Q: What does a collision-limit estimate on CCSD(T)//PBE0-D3(BJ) give for the gas-phase reaction BCl(NMe2)2 → B(NMe2)2 + Cl (remark: not checked against measurements)?
A: The log10 of an upper bound on the high-pressure rate constant in s⁻¹ (200 °C) is -38.1, the log10 of an upper bound on the high-pressure rate constant in s⁻¹ (300 °C) is -28.4 and the log10 of an upper bound on the high-pressure rate constant in s⁻¹ (400 °C) is -21.6.

Task: estimate the a collision-limit estimate on ωB97M-V//PBE0-D3(BJ) result for the gas-phase reaction ZrCl3(OMe) → ZrCl2(OMe) + Cl (remark: not checked against measurements).
Answer: log10 of an upper bound on the high-pressure rate constant in s⁻¹ (200 °C) -35.5, log10 of an upper bound on the high-pressure rate constant in s⁻¹ (300 °C) -26.2 and log10 of an upper bound on the high-pressure rate constant in s⁻¹ (400 °C) -19.7

Task: estimate the a collision-limit estimate on ωB97M(2)//PBE0-D3(BJ) result for the gas-phase reaction Ca(Me-amd)2 → Ca(Me-amd) + Me-amd (Me-amd: N,N'-dimethylacetamidinato) (remark: not checked against measurements).
Answer: log10 of an upper bound on the high-pressure rate constant in s⁻¹ (200 °C) -26.1, log10 of an upper bound on the high-pressure rate constant in s⁻¹ (300 °C) -18.0 and log10 of an upper bound on the high-pressure rate constant in s⁻¹ (400 °C) -12.3

Task: estimate the a collision-limit estimate on ωB97M-V//PBE0-D3(BJ) result for the gas-phase reaction SiCl2(NH2Me) → SiCl2 + MeNH2 (remark: not checked against measurements).
Answer: log10 of an upper bound on the high-pressure rate constant in s⁻¹ (200 °C) 6.3, log10 of an upper bound on the high-pressure rate constant in s⁻¹ (300 °C) 8.3 and log10 of an upper bound on the high-pressure rate constant in s⁻¹ (400 °C) 9.7

Task: estimate the a collision-limit estimate on PBE0-D3(BJ) result for the gas-phase reaction Hf(CH2Ph)Cl3 → HfCl3 + CH2Ph (remark: not checked against measurements).
Answer: log10 of an upper bound on the high-pressure rate constant in s⁻¹ (200 °C) -11.1, log10 of an upper bound on the high-pressure rate constant in s⁻¹ (300 °C) -5.8 and log10 of an upper bound on the high-pressure rate constant in s⁻¹ (400 °C) -2.1

Task: estimate the a collision-limit estimate on ωB97M-V//PBE0-D3(BJ) result for the gas-phase reaction TaCl4(iPr-amd) → TaCl4 + iPr-amd (iPr-amd: N,N'-diisopropylacetamidinato) (remark: not checked against measurements).
Answer: log10 of an upper bound on the high-pressure rate constant in s⁻¹ (200 °C) -21.0, log10 of an upper bound on the high-pressure rate constant in s⁻¹ (300 °C) -13.7 and log10 of an upper bound on the high-pressure rate constant in s⁻¹ (400 °C) -8.5

Task: estimate the a collision-limit estimate on r2SCAN-D4//PBE0-D3(BJ) result for the gas-phase reaction WCl(NH2)5 → WCl(NH2)4 + NH2 (remark: not checked against measurements).
Answer: log10 of an upper bound on the high-pressure rate constant in s⁻¹ (200 °C) -3.1, log10 of an upper bound on the high-pressure rate constant in s⁻¹ (300 °C) 0.8 and log10 of an upper bound on the high-pressure rate constant in s⁻¹ (400 °C) 3.6

Q: What does a collision-limit estimate on ωB97M-V//PBE0-D3(BJ) give for the gas-phase reaction [La(SiH3)3]2 → 2 La(SiH3)3 (remark: not checked against measurements; a species has a lower, rearranged form)?
A: The log10 of an upper bound on the high-pressure rate constant in s⁻¹ (200 °C) is -12.9, the log10 of an upper bound on the high-pressure rate constant in s⁻¹ (300 °C) is -6.4 and the log10 of an upper bound on the high-pressure rate constant in s⁻¹ (400 °C) is -1.9.

Task: estimate the a collision-limit estimate on r2SCAN-D4//PBE0-D3(BJ) result for the gas-phase reaction Bi(nPr)Cl2 → BiCl2 + nPr (remark: not checked against measurements).
Answer: log10 of an upper bound on the high-pressure rate constant in s⁻¹ (200 °C) -0.5, log10 of an upper bound on the high-pressure rate constant in s⁻¹ (300 °C) 3.0 and log10 of an upper bound on the high-pressure rate constant in s⁻¹ (400 °C) 5.5

Task: estimate the a collision-limit estimate on CCSD(T)//PBE0-D3(BJ) result for the gas-phase reaction ZnMe2(NHMe2) → ZnMe2 + HNMe2 (remark: not checked against measurements).
Answer: log10 of an upper bound on the high-pressure rate constant in s⁻¹ (200 °C) 12.0 and log10 of an upper bound on the high-pressure rate constant in s⁻¹ (300 °C) 12.9

Q: What does a collision-limit estimate on ωB97M-V//PBE0-D3(BJ) give for the gas-phase reaction InCl2(OSiH3) → InCl(OSiH3) + Cl (remark: not checked against measurements)?
A: The log10 of an upper bound on the high-pressure rate constant in s⁻¹ (200 °C) is -23.2, the log10 of an upper bound on the high-pressure rate constant in s⁻¹ (300 °C) is -16.2 and the log10 of an upper bound on the high-pressure rate constant in s⁻¹ (400 °C) is -11.3.

Task: estimate the a collision-limit estimate on r2SCAN-D4//PBE0-D3(BJ) result for the gas-phase reaction SnMe(OMe)3 → SnMe(OMe)2 + OMe (remark: not checked against measurements).
Answer: log10 of an upper bound on the high-pressure rate constant in s⁻¹ (200 °C) -12.2, log10 of an upper bound on the high-pressure rate constant in s⁻¹ (300 °C) -6.6 and log10 of an upper bound on the high-pressure rate constant in s⁻¹ (400 °C) -2.7

Task: estimate the a collision-limit estimate on r2SCAN-D4//PBE0-D3(BJ) result for the gas-phase reaction ZrEt(OMe)3 → ZrEt(OMe)2 + OMe (remark: not checked against measurements).
Answer: log10 of an upper bound on the high-pressure rate constant in s⁻¹ (200 °C) -32.2, log10 of an upper bound on the high-pressure rate constant in s⁻¹ (300 °C) -23.2 and log10 of an upper bound on the high-pressure rate constant in s⁻¹ (400 °C) -16.9

Task: estimate the a collision-limit estimate on PBE0-D3(BJ) result for the gas-phase reaction Y(acnac)3 → Y(acnac)2 + acnac (acnac: 4-methylamino-3-penten-2-onato) (remark: not checked against measurements; the functionals disagree widely).
Answer: log10 of an upper bound on the high-pressure rate constant in s⁻¹ (200 °C) -29.0, log10 of an upper bound on the high-pressure rate constant in s⁻¹ (300 °C) -20.2 and log10 of an upper bound on the high-pressure rate constant in s⁻¹ (400 °C) -14.0

Q: What does a collision-limit estimate on ωB97M(2)//PBE0-D3(BJ) give for the gas-phase reaction GaCl2I → GaCl2 + I (remark: not checked against measurements)?
A: The log10 of an upper bound on the high-pressure rate constant in s⁻¹ (200 °C) is -14.8, the log10 of an upper bound on the high-pressure rate constant in s⁻¹ (300 °C) is -9.3 and the log10 of an upper bound on the high-pressure rate constant in s⁻¹ (400 °C) is -5.5.

Q: What does a collision-limit estimate on CCSD(T)//PBE0-D3(BJ) give for the gas-phase reaction TiI3 → TiI2 + I (remark: not checked against measurements)?
A: The log10 of an upper bound on the high-pressure rate constant in s⁻¹ (200 °C) is -15.4, the log10 of an upper bound on the high-pressure rate constant in s⁻¹ (300 °C) is -9.8 and the log10 of an upper bound on the high-pressure rate constant in s⁻¹ (400 °C) is -5.9.

Task: estimate the a collision-limit estimate on ωB97M-V//PBE0-D3(BJ) result for the gas-phase reaction Hf(SMe)4 → Hf(SMe)3 + SMe (remark: not checked against measurements).
Answer: log10 of an upper bound on the high-pressure rate constant in s⁻¹ (200 °C) -23.3, log10 of an upper bound on the high-pressure rate constant in s⁻¹ (300 °C) -15.8 and log10 of an upper bound on the high-pressure rate constant in s⁻¹ (400 °C) -10.6

Task: estimate the a collision-limit estimate on PBE0-D3(BJ) result for the gas-phase reaction Cu(hfac)(PF3) → Cu(hfac) + PF3 (hfac: hexafluoroacetylacetonato) (remark: not checked against measurements).
Answer: log10 of an upper bound on the high-pressure rate constant in s⁻¹ (200 °C) 2.3, log10 of an upper bound on the high-pressure rate constant in s⁻¹ (300 °C) 5.1 and log10 of an upper bound on the high-pressure rate constant in s⁻¹ (400 °C) 7.1

Q: What does a collision-limit estimate on ωB97M(2)//PBE0-D3(BJ) give for the gas-phase reaction Hf(SiH3)4 → Hf(SiH3)3 + SiH3 (remark: not checked against measurements)?
A: The log10 of an upper bound on the high-pressure rate constant in s⁻¹ (200 °C) is -9.7, the log10 of an upper bound on the high-pressure rate constant in s⁻¹ (300 °C) is -4.9 and the log10 of an upper bound on the high-pressure rate constant in s⁻¹ (400 °C) is -1.5.

Q: What does a collision-limit estimate on PBE0-D3(BJ) give for the gas-phase reaction MoF5 → MoF4 + F (remark: not checked against measurements)?
A: The log10 of an upper bound on the high-pressure rate constant in s⁻¹ (200 °C) is -25.1, the log10 of an upper bound on the high-pressure rate constant in s⁻¹ (300 °C) is -17.8 and the log10 of an upper bound on the high-pressure rate constant in s⁻¹ (400 °C) is -12.6.

Task: estimate the a collision-limit estimate on PBE0-D3(BJ) result for the gas-phase reaction VCl3(OSiMe3) → VCl3 + OSiMe3 (remark: not checked against measurements).
Answer: log10 of an upper bound on the high-pressure rate constant in s⁻¹ (200 °C) -22.2, log10 of an upper bound on the high-pressure rate constant in s⁻¹ (300 °C) -14.9 and log10 of an upper bound on the high-pressure rate constant in s⁻¹ (400 °C) -9.8

Q: What does a collision-limit estimate on r2SCAN-D4//PBE0-D3(BJ) give for the gas-phase reaction [AlI3]2 → 2 AlI3 (remark: not checked against measurements)?
A: The log10 of an upper bound on the high-pressure rate constant in s⁻¹ (200 °C) is 8.2, the log10 of an upper bound on the high-pressure rate constant in s⁻¹ (300 °C) is 10.1 and the log10 of an upper bound on the high-pressure rate constant in s⁻¹ (400 °C) is 11.5.

Task: estimate the a collision-limit estimate on ωB97M(2)//PBE0-D3(BJ) result for the gas-phase reaction Fe(CO)4(PMe3) → Fe(CO)3(PMe3) + CO (remark: not checked against measurements; far from the other functionals; a ground state's spin is unsure).
Answer: log10 of an upper bound on the high-pressure rate constant in s⁻¹ (200 °C) -12.3, log10 of an upper bound on the high-pressure rate constant in s⁻¹ (300 °C) -6.6 and log10 of an upper bound on the high-pressure rate constant in s⁻¹ (400 °C) -2.7

Q: What does a collision-limit estimate on r2SCAN-D4//PBE0-D3(BJ) give for the gas-phase reaction [Ag(OtBu)]2 → 2 Ag(OtBu) (remark: not checked against measurements)?
A: The log10 of an upper bound on the high-pressure rate constant in s⁻¹ (200 °C) is -0.6, the log10 of an upper bound on the high-pressure rate constant in s⁻¹ (300 °C) is 2.9 and the log10 of an upper bound on the high-pressure rate constant in s⁻¹ (400 °C) is 5.3.

Q: What does a collision-limit estimate on PBE0-D3(BJ) give for the gas-phase reaction TiCl(OiPr)3 → Ti(OiPr)3 + Cl (remark: not checked against measurements)?
A: The log10 of an upper bound on the high-pressure rate constant in s⁻¹ (200 °C) is -28.6, the log10 of an upper bound on the high-pressure rate constant in s⁻¹ (300 °C) is -20.4 and the log10 of an upper bound on the high-pressure rate constant in s⁻¹ (400 °C) is -14.7.

Task: estimate the a collision-limit estimate on PBE0-D3(BJ) result for the gas-phase reaction AlCl2(NMe2) → AlCl2 + NMe2 (remark: not checked against measurements).
Answer: log10 of an upper bound on the high-pressure rate constant in s⁻¹ (200 °C) -20.8, log10 of an upper bound on the high-pressure rate constant in s⁻¹ (300 °C) -13.8 and log10 of an upper bound on the high-pressure rate constant in s⁻¹ (400 °C) -8.9

Task: estimate the a collision-limit estimate on r2SCAN-D4//PBE0-D3(BJ) result for the gas-phase reaction Si(OMe)3(OSiH3) → Si(OMe)2(OSiH3) + OMe (remark: not checked against measurements).
Answer: log10 of an upper bound on the high-pressure rate constant in s⁻¹ (200 °C) -33.5, log10 of an upper bound on the high-pressure rate constant in s⁻¹ (300 °C) -24.2 and log10 of an upper bound on the high-pressure rate constant in s⁻¹ (400 °C) -17.7

Q: What does a collision-limit estimate on r2SCAN-D4//PBE0-D3(BJ) give for the gas-phase reaction AsH2(NHMe) → AsH2 + NHMe (remark: not checked against measurements)?
A: The log10 of an upper bound on the high-pressure rate constant in s⁻¹ (200 °C) is -6.4, the log10 of an upper bound on the high-pressure rate constant in s⁻¹ (300 °C) is -2.1 and the log10 of an upper bound on the high-pressure rate constant in s⁻¹ (400 °C) is 1.0.

Q: What does a collision-limit estimate on ωB97M-V//PBE0-D3(BJ) give for the gas-phase reaction ReI4 → ReI3 + I (remark: not checked against measurements; a ground state's spin is unsure)?
A: The log10 of an upper bound on the high-pressure rate constant in s⁻¹ (200 °C) is -2.4, the log10 of an upper bound on the high-pressure rate constant in s⁻¹ (300 °C) is 1.1 and the log10 of an upper bound on the high-pressure rate constant in s⁻¹ (400 °C) is 3.5.

Q: What does a collision-limit estimate on ωB97M(2)//PBE0-D3(BJ) give for the gas-phase reaction Zn(SiH3)2 → Zn(SiH3) + SiH3 (remark: not checked against measurements)?
A: The log10 of an upper bound on the high-pressure rate constant in s⁻¹ (200 °C) is -12.5, the log10 of an upper bound on the high-pressure rate constant in s⁻¹ (300 °C) is -7.1 and the log10 of an upper bound on the high-pressure rate constant in s⁻¹ (400 °C) is -3.3.

Task: estimate the a collision-limit estimate on PBE0-D3(BJ) result for the gas-phase reaction [Sn(OiPr)4]2 → 2 Sn(OiPr)4 (remark: not checked against measurements).
Answer: log10 of an upper bound on the high-pressure rate constant in s⁻¹ (200 °C) 6.5, log10 of an upper bound on the high-pressure rate constant in s⁻¹ (300 °C) 8.9 and log10 of an upper bound on the high-pressure rate constant in s⁻¹ (400 °C) 10.5

Task: estimate the a collision-limit estimate on PBE0-D3(BJ) result for the gas-phase reaction TiCl3(hmds) → TiCl3 + hmds (hmds: bis(trimethylsilyl)amido) (remark: not checked against measurements).
Answer: log10 of an upper bound on the high-pressure rate constant in s⁻¹ (200 °C) -18.2, log10 of an upper bound on the high-pressure rate constant in s⁻¹ (300 °C) -11.4 and log10 of an upper bound on the high-pressure rate constant in s⁻¹ (400 °C) -6.7